dissociative electron ionisation of an isolated Ni(CO)₃(NH₃) molecule into Ni(CO)₂(NH₃)⁺, neutral CO and 2 outgoing electrons
functional: B2GP-PLYP-D3(BJ)//ωB97X-D3(BJ)
remark: not checked against measurements; the double hybrid and the other functionals disagree
thermochemical threshold energy at 0 K: 9.80 eV

O-site F at the (112̄0) 180° domain boundary in R3c LiNbO₃, on the Y wall with the defect in charge state +1 at (0.875, 0.25, 0.625) of the paraelectric parent's rhombohedral cell, one defect every 82 Å² of wall
functional: r2SCAN+rVV10
remark: not checked against measurements; uncorrected for its images' field, which can attract the wall
binding energy to the wall (positive if they attract): 0.062 eV
size of its energy difference between the two domains: 0.000 eV

glassy InGaZnO₄, O atom (bonded to 2 Ga and 2 Zn; 3.41 Å from the defect) at an O vacancy holding one H (charge +1; as H on metal; the missing O was bonded to 2 Ga and 1 Zn; nearest metals Zn at 2.2 Å, Ga at 2.2 Å, Ga at 2.4 Å, Zn at 2.8 Å and Ga at 3.2 Å)
functional: HSE06 on r2SCAN geometries
remark: such values missed their lab check; a learned potential made the glass
quadrupole coupling C_Q of ¹⁷O: 3.15 MHz

NiSi [Pnma, no. 62], freestanding 0.77-nm-thick (100)-oriented thin film, 12-atomic-layer slab, both surfaces Si-terminated, unrelaxed spacing of 0.87 Å to the subsurface Ni layer, ordered F adlayer (5.4 atoms/nm²) on the top surface, T = 300 K, transport along [001]
functional: PBEsol on rescaled r2SCAN geometries
remark: not checked against measurements
ballistic conductance per width: 4.44 G₀/nm
ballistic conductance per cross-sectional area: 0.450 ×10¹⁵ S/m²
ratio to the bulk's ballistic conductance per area: 0.879
ratio to the bulk's conductivity (at the same constant relaxation time): 0.424
ratio to the clean film's ballistic conductance (along the same crystal direction): 1.08

H-covered Ge(111), reaction Ge2H6(g) + H* → GeH3* + GeH4(g) (exchange with a surface group; the molecule's Ge atom gives one of its own H atoms to the leaving group, and takes the surface's) at a surface Ge atom, 1.25 nm² cell
functional: r2SCAN+rVV10
remark: the saddle covers only part of the step
zero-point correction to the activation barrier (from the adsorbed state): -0.08 eV
zero-point correction to the transition-state energy (relative to the separated reactants): -0.07 eV

the reactant complex of the gas-phase protolysis Ni(tmeda)Cl2 + HCOOH → Ni(tmeda)(HCOO)Cl + HCl, triplet; tmeda: tetramethylethylenediamine
functional: ωB97X-D3(BJ)
H-Cl distance (bond that the reaction forms): 2.01 Å
H-Cl Mayer bond order (bond that the reaction forms): 0.17

dissociative electron attachment to gas-phase RuOBr₂ yielding RuBr₂⁻ + O
functional: CCSD(T)//ωB97X-D3(BJ)
remark: not checked against measurements; some of this molecule's thresholds have a large triples correction; a ground state's spin is unsure; spin-contaminated
thermochemical threshold energy at 0 K: 1.65 eV

hydroxyl-covered α-Al₂O₃(0001) surface bearing 15.3 bridging OH groups nm⁻², reaction O-H* + O-SiCl3* → (O)2SiCl2* + HCl (later ligand exchange; following O-H* + SiCl4 → O-SiCl3* + HCl; the grafted Si is bonded to one O of the surface), lateral cell area of 1.37 nm²
functional: HSE06-D3(BJ)//r2SCAN+rVV10
remark: not checked against measurements
reaction energy (to the separated products): 0.84 eV
reaction energy (to the separated products, at the best site found): 0.54 eV
reaction energy (to the adsorbed products, before desorption): 0.30 eV
desorption energy of the gaseous product: 0.54 eV